Task: estimate the MS2 result for Mn4SeTe3 [P4mm].
Answer: net magnetic moment μ 0.00 Bohr magnetons per atom

Task: estimate the r2SCAN+rVV10 result for Mo3ReS4Se4 [P3m1].
Answer: net magnetic moment μ 0.07 Bohr magnetons per atom